Computed values

1. VFeB [P-62m]: r²SCAN density 6.87 g/cm³, energy above competing phases 107 meV/atom, cohesive energy 5.67 eV/atom, states at Fermi level 0.58 per eV per atom
2. Ca3GaO [Pm-3m, No. 221]: r²SCAN density 3.15 g/cm³, energy above competing phases 14 meV/atom, cohesive energy 3.90 eV/atom, states at Fermi level 0.31 per eV per atom
3. Rb2Pd3S4 [Fddd, No. 70]: HSE calculated least direct gap 2.41 eV, calculated band gap with spin-orbit coupling 2.29 eV
4. Cu2SnSeS2 [Cmc2_1, No. 36]: the study of doping limits (r²SCAN+rVV10, against HSE06's band edges) n-type doping limit below the conduction-band bottom -0.13 eV, p-type doping limit above the valence-band top -0.52 eV
5. monoclinic wolframite ScNbO4: derived from HSE06, and from the study of self-trapping (r²SCAN, with the carrier's self-interaction removed), with any spin-orbit correction calculated band gap, with any spin-orbit shift, less the depth of the self-trapped hole's level 3.47 eV
6. AgTa3O8 [Ibam, No. 72]: r²SCAN shear modulus 88 GPa, Young's modulus 233 GPa
7. wurtz-stannite Cu2CdSiSe4: the study of doping limits (r²SCAN, against HSE06's band edges) n-type doping limit below the conduction-band bottom 0.69 eV, p-type doping limit above the valence-band top 0.10 eV, higher doping limit 0.69 eV
8. SrRhAs [P2_13, No. 198]: r²SCAN density 6.34 g/cm³, energy above competing phases -48 meV/atom, cohesive energy 4.37 eV/atom, states at Fermi level 0.23 per eV per atom